DFT results

formula	symmetry	case	method	result
monoclinic CaFeSi2O6	C2/c	nitrogen-for-oxygen substitution (N(O)) (site 1 of 3), 8.33% N substitution	DFT-PBEsol	calculated energy separation between the highest filled and lowest empty states 0.188 eV
triclinic ordered Ge0.7Si0.3	P1	-	GFN1-xTB (tight binding)	calculated energy separation between the highest filled and lowest empty states 0.153 eV
In2Si2O7	C2/m	N substituting for O (site 2 of 3), 7.14% N	HSE06@PBE	calculated energy separation between the highest filled and lowest empty states 2.318 eV; net magnetic moment of the simulation cell (spin only) 1 Bohr magnetons; largest atomic spin magnetic moment 0.263 Bohr magnetons
Na4SeSO8	F222	N substituting for O (4-fold site), 1 in 16	HSE06@PBE	calculated energy separation between the highest filled and lowest empty states 2.716 eV; net magnetic moment of the simulation cell (spin only) 1 Bohr magnetons; largest atomic spin magnetic moment 0.285 Bohr magnetons